Simulation summary

Crystal & Symmetry & Functional & E_form [eV atom⁻¹] \\
\hline
MnCr2N2 & I4/mmm & r²SCAN & -0.67 \\
TiV2O7 & #11 & r2SCAN+rVV10 & -2.69 \\
Rb2CuCrF6 & #225 & r2SCAN+U & -2.73 \\
CaMnN2 & #166 & PBE & -0.59 \\
Gd3GaO6 & #36 & HSE06 & -3.19 \\
Zr8H9 & #216 & r²SCAN & -0.44 \\
CdSi4P4Cl2 & #186 & r2SCAN+rVV10 & -0.49 \\
Li3LaP2 & #164 & r²SCAN & -1.16 \\
Pa3Ni2S2 & #166 & r²SCAN & -1.06 \\
Cs3CuCoO5 & #1 & r²SCAN & -1.30 \\
Gd2MgMnO6 & R-3 & r2SCAN+U & -3.14 \\
MgTeO3 (magnesium tellurite) & #148 & r2SCAN+rVV10 & -1.94 \\
NiIrBe2 & #225 & r²SCAN & -0.59 \\
TiP2Se3S3 & #2 & r²SCAN & -0.60 \\
Cs2CuInCl6 & Imm2 & r2SCAN+rVV10 & -1.72 \\
CrMoO3 & R-3 & r2SCAN+rVV10 & -2.18 \\